DFT results

When Zr-Si-Al metallic glass (31 at.% Si and 19 at.% Al, balance Zr) is calculated with r2SCAN meta-GGA (remark: a learned potential made the glass; this method failed its lab check), the total thermal conductivity κ at 300 K is 3.73 W/m-K, the electronic thermal conductivity κ_e at T = 300 K is 3.24 W/m-K and the κ_lat at T = 300 K is 0.49 W/m-K. When amorphous Ga29In29Si29Zn13 oxide is calculated with r2SCAN+rVV10 (remark: a learned potential made the glass), the glass-limit thermal conductivity at 300 K from Cahill's formula is 0.96 W/m-K, the glass-limit thermal conductivity from Cahill's formula for T ≫ Θ_D is 1.1 W/m-K, the longitudinal wave velocity is 5.13 km/s and the v_T is 2.66 km/s. When amorphous Ge78Pb22 oxide is calculated with r2SCAN meta-GGA (remark: a learned potential made the glass), the DC dielectric constant is 8.841. We ran r2SCAN meta-GGA on amorphous silicon lanthanum titanium oxide (Si₀.₄₈La₀.₄₇Ti₀.₀₅O₁.₇₆₅) (remark: a learned potential made the glass) and found that its formation energy is -3.350 eV atom⁻¹.